DFT results

With optB88-vdW, we obtain for MgAg2SiTe2S2 (space group C2) a mixing energy relative to MgAg<sub>2</sub>SiTe<sub>4</sub> and MgAg<sub>2</sub>SiS<sub>4</sub> in the I-42m structure of 9.221 meV atom⁻¹.